DFT results

* amorphous oxide of In and Ga in the atomic ratio 3:1, 54 In atoms, defect-free, quenched sample 5: r2SCAN meta-GGA (remark: not checked against measurements; a learned potential made the glass) atom-to-atom spread (1σ) of the initial-state In 1s shift 0.26 eV, lowest In 1s binding energy relative to the mean over In atoms (initial state) -0.70 eV, largest upward shift of the In 1s core-level binding energy from its site-averaged value (initial-state model) 0.55 eV